Simulation summary

r²SCAN gives Co1 Ni1 Si2 [No. 31] a density of states within about 0.2 eV of the Fermi energy of 0.306 states/eV per atom.
SCAN predicts that HfWMo2N4 [P2/m] (at 4 GPa) has a density of states within about 0.2 eV of the Fermi energy of 0.427 states/eV per atom.
LDA gives Ag3 Sb1 [No. 25] (+2% uniaxial strain along [001]) a density of states within about 0.2 eV of the Fermi energy of 0.296 states/eV per atom and an average Fermi velocity of 9.063 10⁵ m/s.
GGA-PBE gives Ba3 Bi3 Mg2 [No. 115] (at 1.5 GPa) (remark: doubtful: the average over energy may be far from the value at the Fermi level itself, and can even change the other way) a density of states within about 0.2 eV of the Fermi energy of 0.376 states/eV per atom.
WC predicts that Al1 P3 Y2 [No. 187] has a density of states within about 0.2 eV of the Fermi energy of 0.203 states/eV per atom.
r²SCAN predicts that Mg4N [Pm-3m] has a density of states within about 0.2 eV of the Fermi energy of 0.347 states/eV per atom.
GGA-PBE predicts that TaV2HfSi4 [Pmmm] (at 4 GPa) has a density of states within about 0.2 eV of the Fermi energy of 0.631 states/eV per atom.
GGA-PBEsol gives ordered Zr₀.₅Ti₀.₅N [No. 166] (-1% biaxial strain in the (0001) plane) a density of states within about 0.2 eV of the Fermi energy of 0.361 states/eV per atom.